First-principles data

Calculations on alpha-cristobalite silicon(IV) oxide in P41212, #92 with non-SCC DFTB (tight binding) yield a ΔE vs. anatase of -311.1 meV per atom.